First-principles data

Within r²SCAN, Cu3Au-type Ni3In (+2.4% strain applied along the [001] axis) is found to have a DOS near EF (about ±0.2 eV) of 0.700 states/eV per atom, a mean Fermi speed of 2.897 10⁵ m/s, a spin polarisation of the electronic states near the Fermi level of -63.80 %, a largest local spin magnetic moment μ_spin of 0.368 Bohr magnetons, a total energy per atom referenced to zero strain of 2.818 meV per atom and a uniaxial stress (+ tensile, − compressive) of 3.159 GPa.

WReS3Se in P3m1, no. 156 was studied in rVV10, where its DOS near EF (about ±0.2 eV) equals 0.479 states/eV per atom.

Within BEEF-vdW, Au5InSb in P4/mmm, no. 123 is found to have a DOS near EF (about ±0.2 eV) of 0.340 states/eV per atom.

AlB2-type ScB2 (+3% strain along the [0001] axis, no transverse cell relaxation) was studied in rVV10, where its DOS near EF (about ±0.2 eV) equals 0.334 states/eV per atom, its mean Fermi speed equals 5.767 10⁵ m/s, its total energy per atom referenced to zero strain equals 9.926 meV per atom and its uniaxial stress (+ tensile, − compressive) equals 10.16 GPa.

PdGaSn in F-43m was studied in GGA-PBEsol, where its DOS near EF (about ±0.2 eV) equals 0.348 states/eV per atom, its mean Fermi speed equals 10.39 10⁵ m/s, its Voigt–Reuss–Hill shear modulus equals 23.78 GPa, its E_VRH equals 66.00 GPa, its elastic constant C11 equals 124.7 GPa and its elastic constant C12 equals 84.37 GPa.

Within r²SCAN+SOC, Hf2TiN in P63/mmc, no. 194 is found to have a DOS near EF (about ±0.2 eV) of 0.780 states/eV per atom.

Within GGA-PBEsol, InGa2N2As in P3m1, no. 156 (+3.6% isotropic strain within the (10-10) plane) is found to have a DOS near EF (about ±0.2 eV) of 0.115 states/eV per atom, a total energy per atom referenced to zero strain of 23.20 meV per atom and an average in-plane stress (σxx + σyy)/2 (tensile > 0) of 6.143 GPa.

Within LDA, BaZrP2 in R-3m, no. 166 is found to have a DOS near EF (about ±0.2 eV) of 0.203 states/eV per atom and a mean Fermi speed of 5.499 10⁵ m/s.

NbMoCN in P-6m2, no. 187 was studied in AM05, where its DOS near EF (about ±0.2 eV) equals 0.322 states/eV per atom.

Within LDA, BaCuGe3 in I4mm is found to have a DOS near EF (about ±0.2 eV) of 0.204 states/eV per atom.

Within r²SCAN, Ir2CdAl in P4/mmm, no. 123 is found to have a DOS near EF (about ±0.2 eV) of 0.292 states/eV per atom and a mean Fermi speed of 8.026 10⁵ m/s.

Within r²SCAN, V2MoRe in F-43m, no. 216 (same cell size and shape as V2MoCr) is found to have a DOS near EF (about ±0.2 eV) of 0.433 states/eV per atom and a mean Fermi speed of 6.235 10⁵ m/s.